With LAK on r²SCAN geometries, we obtain for an O atom (bonded to 1 In and 2 Zn; 3.24 Å from the defect) at an O vacancy (charge +2; the missing O was bonded to 1 In, 1 Ga and 2 Zn; nearest metals Ga at 2.3 Å, Zn at 2.3 Å, Zn at 2.5 Å, In at 2.6 Å and Zn at 3.1 Å) in amorphous In-Ga-Zn oxide (In:Ga:Zn = 3:2:1) (remark: such values missed their lab check; a learned potential made the glass) a C_Q (e²qQ/h) of ¹⁷O of 6.44 MHz.